With GGA-PBEsol, we obtain for Hf2Zr3TiFeSe2 (Cm, no. 8) a formation energy of -0.7 eV atom⁻¹.

Calculations on the hafnium carbide Hf$_4$C$_3$ (R$\bar{3}$m) with MS-B86bl (remark: doubtful: it includes the strain energy of another functional's geometry) yield a formation energy of -0.9 eV atom⁻¹.

Calculations on rock-salt barium monoxide with rSCAN (remark: doubtful: it includes the strain energy of another functional's geometry) yield a formation energy of -2.7 eV atom⁻¹. When it is measured, the formation enthalpy is -554 kJ/mol (298 K).

Calculations on the mercury lead telluride HgPb$_3$Te$_4$ (Pm$\bar{3}$m) with PET-OMat-S (machine-learned potential) yield a formation energy of -0.3 eV atom⁻¹.

With MS0, we obtain for ordered Mg$_{0.625}$Zn$_{0.375}$O (Pm) (remark: doubtful: it includes the strain energy of another functional's geometry) a formation energy of -2.3 eV atom⁻¹.

With r²SCAN, we obtain for Ba4Cu2Au (C2/m) a formation energy of -0.2 eV atom⁻¹.

Calculations on ScSbS$_2$ (C2/c) with DFT-LDA (remark: doubtful: it includes the strain energy of another functional's geometry) yield a formation energy of -1.3 eV atom⁻¹.

Calculations on Cr$_2$Co$_2$Ni$_3$Pt intermetallic (Fmmm) with HSE (remark: doubtful: the cell isn't fully relaxed) yield a formation energy of -0.1 eV atom⁻¹.